Calculated properties

Sr5Mg (P-6m2) by PET-OMAD-S (machine-learned potential) -> average volume per atom 47.5 A^3/atom
GaAlS2Se (Cm) by PBEsol -> average volume per atom 22.4 A^3/atom
triclinic Cs2Mg3S8Zr2 (P-1, No. 2) by PBEsol -> average volume per atom 27.0 A^3/atom
orthorhombic Cd3STe2 (Cmc21, No. 36) by vdW-DF-C09 -> average volume per atom 31.0 A^3/atom